[r2SCAN+rVV10] triclinic TeSeF (P-1): minimum tellurium–fluorine bond distance d_min = 2.12 angstrom, minimum tellurium–selenium bond distance d_min = 2.55 angstrom
[DFT-r2SCAN] ScMg3Co8 (P3m1): smallest cobalt–cobalt separation d_min = 2.37 angstrom, minimum magnesium–cobalt bond distance d_min = 2.79 angstrom, minimum scandium–cobalt bond distance d_min = 2.83 angstrom
[DFT-r2SCAN] monoclinic La4Ru2Ag5 (P2/m): smallest ruthenium–ruthenium separation d_min = 2.52 angstrom, minimum ruthenium–silver bond distance d_min = 2.78 angstrom, smallest silver–silver separation d_min = 2.82 angstrom, minimum lanthanum–ruthenium bond distance d_min = 2.85 angstrom
[r2SCAN+U] monoclinic Na2Ni2TeO6 (C2/m): minimum tellurium–oxygen bond distance d_min = 1.94 angstrom, minimum nickel–oxygen bond distance d_min = 2.07 angstrom, minimum sodium–oxygen bond distance d_min = 2.37 angstrom
[r2SCAN+rVV10] CeSCl (P21/c): minimum cerium–sulfur bond distance d_min = 2.81 angstrom, minimum cerium–chlorine bond distance d_min = 2.92 angstrom
[r2SCAN+rVV10] cubic Fr2TlLaI6 (Fm-3m): minimum lanthanum–iodine bond distance d_min = 3.13 angstrom, minimum thallium–iodine bond distance d_min = 3.29 angstrom, minimum francium–iodine bond distance d_min = 4.54 angstrom
[DFT-r2SCAN] monoclinic CaPtSn2 (P2_1/m): minimum platinum–tin bond distance d_min = 2.62 angstrom, minimum calcium–tin bond distance d_min = 3.35 angstrom
[DFT-r2SCAN] PtBe (Pm-3m): minimum platinum–beryllium bond distance d_min = 2.45 angstrom